First-principles data

Calculations on a surface Zr atom (bonded to 5 O, and to O of the adsorbate; 1.2 Å below the adsorbate-free surface's top heavy atom) beside intact adsorbed CF3COOH on hydroxyl-covered monoclinic ZrO2(-111) with a bridging OH density of 4.5 × 10¹⁴ cm⁻² (coverage 0.75 per nm²) with PBEsol ΔSCF on r2SCAN+rVV10 geometries (remark: its lab check passed, but had no case like this; at best metastable, as a reacted form is lower; a bond of the surface opens; less sure for a transition metal in a compound) yield a XPS chemical shift of Zr 3d5/2 from the substrate component of 0.32 eV. Calculations on a Zr atom (in Cl3Zr; bonded to 3 Cl, and to N of the surface) of the adsorbed product of the step ZrCl4 → ZrCl3* + Cl* on clean TiN(100) slab (coverage 0.86 per nm²) with r2SCAN ΔSCF on r2SCAN+rVV10 geometries (remark: not checked against measurements; the product may have lower forms; less sure for a transition metal in a compound) yield a shift in Zr 3d5/2 core ionisation energy (binding energy plus adsorbate-free surface work function) relative to zirconium attached to 4 Cl in ZrCl4 gas of -6.32 eV, an initial-state Zr 3d5/2 binding energy shift (vs. Zr bound to 4 Cl in gaseous ZrCl4, work function of the adsorbate-free surface added) of -2.65 eV and a final-state (FS) term of the Zr 3d5/2 CLS (ref. Zr bound to 4 Cl in ZrCl4 gas, adsorbate-free surface WF added) of -3.67 eV.